Tc at an interstitial site in diamond cubic elemental silicon (charge 0, spin 1/2, about D2d symmetry, nucleus: Si with 4 Si at 2.33 to 2.39 Å and 1 Tc at 2.45 Å, 2.45 Å from the atom with the most spin, mean of 4 alike) was studied in DFT-HSE06 (remark: sensitive to the k-mesh; the isotropic part lacks core polarization), where its principal ²⁹Si hyperfine value (smallest in size) equals 2.04 MHz, its principal ²⁹Si hyperfine value (middle in size) equals 2.95 MHz and its principal ²⁹Si hyperfine value (largest in size) equals -24.9 MHz.